Simulation summary

Ga2AlBN4 (P-42m) was studied in mBJ, where its calculated band gap equals 3.91 eV.
Within LDA, MgAu2SiSe4 (I-42m) is found to have a calculated band gap of 0.00 eV.
ordered In0.5Al0.5P0.75Sb0.25 (R3m) ((11-20) in-plane biaxial strain of +2%) was studied in evGW@r2SCAN, where its calculated band gap equals 1.12 eV.
Within r2SCAN50, Cd6S5Se (P31m) is found to have a calculated band gap of 4.45 eV.
Within HSE06, CsRb2Ir3S6 (Cm) is found to have a calculated band gap of 2.33 eV.
Within BLYP, Mo3IrAgAl3 (P3m1) is found to have a calculated band gap of 0.00 eV.
BaMg2O3 (Immm) (at 8 GPa) was studied in DD-r2SCANH, where its calculated band gap equals 6.05 eV.
Al2BAs3 (P3m1) ((0001) in-plane biaxial strain of +2%) was studied in HSE06, where its calculated band gap equals 1.02 eV.
Within r2SCANh, ordered Sc0.5Al0.5N (R-3m) (uniaxially strained by -0.8% along [11-20]) is found to have a calculated band gap of 1.83 eV.
SrO4Cl2 (Ccce) was studied in TASK, where its calculated band gap equals 3.82 eV.
Within HSE06, BaSnN2 (P4/nmm) is found to have a calculated band gap of 0.95 eV.
AsSeCl (P63mc) was studied in LC-ωPBE, where its calculated band gap equals 5.64 eV.
Within HISS, K4H3F (I4/mmm) (at 3 GPa) is found to have a calculated band gap of 5.38 eV.
Within r2SCANh, InAlPAs (Pmm2) (-3.6% biaxial strain in the (010) plane, other dimensions held) is found to have a calculated band gap of 1.68 eV.
ZnN6 (P21/c) (+1.5% uniaxial strain along [010], other dimensions held) was studied in PBEsol+D3(BJ), where its calculated band gap equals 3.46 eV.
GaMoO4F (P4/nmm) (at 4 GPa) was studied in HSE06, where its calculated band gap equals 4.67 eV.